DFT results

With GGA-PBEsol, we obtain for rhombohedral MgSiN2 (space group R3m) a lowest optical phonon at the zone centre (negative if imaginary) of 198.1 cm⁻¹, a mean electronic relative permittivity of 4.828 and a long-wavelength refractive index (mean over directions) of 2.197. Calculations on monoclinic ordered NiPtGe0.5Si1.5 (space group Pm) with SevenNet-0 (machine-learned potential) yield a lowest optical phonon at the zone centre (negative if imaginary) of 55.06 cm⁻¹. With PET-MAD-S 1.6+D3(BJ) (machine-learned potential), we obtain for CuPt-ordered Ga0.5Al0.5As a lowest optical phonon at the zone centre (negative if imaginary) of 67.21 cm⁻¹. Calculations on monoclinic SnSSe (space group P2/m) ([001] axis strained uniaxially by +2%) with PBE+D3(BJ) (remark: doubtful: the pseudopotential, basis or grid may have caused an error) yield a lowest optical phonon at the zone centre (negative if imaginary) of 65.27 cm⁻¹.